| Crystal | Symmetry | System | Functional | Remark | Highest optical phonon frequency at Γ [cm^-1] | experimental value |
|---|---|---|---|---|---|---|
| HfNbP<sub>2</sub> | R3m, no. 160 | - | DFT (PBEsol) | without LO-TO splitting | 405 | - |
| NbPt | Pmma | -0.8% uniaxial strain along [001] | SevenNet-0 (machine-learned potential) | without LO-TO splitting | 188 | - |
| trigonal Se | P3121 | +1.12% shear strain between [0001] and [1-100] | rev-vdW-DF2 | without LO-TO splitting | 204 | unstrained Se (trigonal, P3121): highest zone-centre phonon 29.5 meV (A1 mode, Raman) |
| TiCo4Pt | F-43m | - | DFT (PBEsol) | without LO-TO splitting | 380 | - |
| AsIn<sub>5</sub>NP<sub>3</sub> | Imm2, no. 44 | -2% uniaxial strain along [100] | SevenNet-l3i5 (machine-learned potential) | without LO-TO splitting | 394 | - |
| As<sub>2</sub>KTa | I-42d, no. 122 | +1.6% biaxial strain in the (001) plane, other dimensions held | DFT (r2SCAN) | without LO-TO splitting | 298 | - |
| PbSi<sub>5</sub>Sn<sub>2</sub> | P-42m, no. 111 | - | DFT (PBEsol) | without LO-TO splitting | 421 | - |
| Au<sub>2</sub>In | I4/mmm, no. 139 | - | PET-OMAD-S (machine-learned potential) | without LO-TO splitting | 152 | - |
| Na2OsZnC6N6 | Fm-3m | - | MACE-MPA-0 (machine-learned potential) | without LO-TO splitting | 2164 | - |
| CoPSe (cobalt phosphoselenide) | Pmn2<sub>1</sub>, no. 31 | - | DFT (PBEsol) | without LO-TO splitting | 420 | - |
| ordered In<sub>0.5</sub>Ga<sub>0.5</sub>P<sub>0.5</sub>Sb<sub>0.5</sub> | R3m, no. 160 | +2.4% uniaxial strain along [0001] | PET-OMat-S (machine-learned potential) | without LO-TO splitting | 296 | - |
| In5N2PAs2 | R3m | - | PET-OMAD-S (machine-learned potential) | without LO-TO splitting | 512 | - |